Crystal & Space group & System & observed & Method & Remark & Mean electron effective mass [m_e] \\
\hline
SSe & P1, triclinic & under biaxial strain of +1% in the (001) plane & - & HSE06+D3 & - & 0.81 \\
Cu2HgTiS4 & I-42m & +1.5% uniaxial strain along [100] & - & WC & - & 0.67 \\
Ba$_2$LaO$_6$Ta & C2/m, monoclinic & - & - & PBEsol & doubtful & 0.74 \\
C$_{18}$H$_{10}$Cl$_2$O$_2$S$_2$ & P$\bar{1}$, triclinic & ε_[100] = +0.75%, uniaxial & - & rVV10 & doubtful & 4.82 \\
C$_6$CoCs$_2$N$_6$Na & Fm$\bar{3}$m, cubic & under biaxial strain of +1.2% in the (001) plane & - & HSE06 & doubtful & 4.92 \\
C5H5ClIAs & P21/m & P = 1 GPa & - & HSE06+D3(BJ) & doubtful & 1.49 \\
BaCl$_3$Rb & P4/mbm, tetragonal & - & - & r²SCAN & - & 0.47 \\
As$_2$Mg$_2$O$_7$ & C2/m, monoclinic & constrained to the Mg$_2$Ta$_2$O$_7$ lattice & - & r²SCAN & - & 0.38 \\
Mg$_2$O$_6$SbY & R3, rhombohedral & - & - & r²SCAN & - & 0.46 \\
AlLa$_2$LuO$_6$ & Pm, monoclinic & ε_[001] = +1%, uniaxial & - & PBEsol & - & 0.53 \\
21R-CSi & - & - & CSi (α, P63mc): electron mass = 0.6 m_e (averaged effective mass) & GFN1-xTB (tight binding) & - & 0.59 \\
Mg$_6$SeTe$_5$ & C2/m, monoclinic & - & - & GLLB-SC & doubtful & 0.27 \\
C$_6$H$_{12}$N$_4$O$_8$Ge & P$\bar{1}$, triclinic & - & - & rVV10 & doubtful & 8.14 \\
LiNaRaSnTe$_4$ & I$\bar{4}$, tetragonal & - & - & r²SCAN & - & 0.44 \\
C2N2O6S2 & C2/c & at 6 GPa & - & LDA & - & 2.65 \\
Au$_3$C$_6$CsK$_2$ & C2/m, monoclinic & - & - & HSE06 & doubtful & 0.42 \\
C$_6$H$_{14}$As$_4$O$_4$Te$_2$ & P$\bar{1}$, triclinic & - & - & rVV10 & doubtful & 1.15 \\
CaO$_4$Se & I4$_1$/a, tetragonal & - & - & LDA & - & 0.57 \\
1T-HfSe$_2$ & - & - & - & LDA & - & 0.42 \\
Br$_6$GeSr & Fm$\bar{3}$m, cubic & - & - & r2SCAN-L & - & 0.36 \\
Cd2Mg6S5Te3 & P3m1 & +0.5% biaxial strain in the (0001) plane & - & r²SCAN & - & 0.29 \\
MgCd3SSe3 & P3m1 & -4.5% biaxial strain in the (0001) plane & - & r2SCAN+rVV10 & - & 0.14 \\
AlCdNO & Pmc2$_1$, orthorhombic & constrained to the ZnAlNO lattice & - & r²SCAN & - & 0.28 \\
C$_{13}$H$_{11}$Br$_2$N$_2$Sb & Cm, monoclinic & +2% (001) biaxial strain, out-of-plane dimension fixed & - & r²SCAN & doubtful & 3.89 \\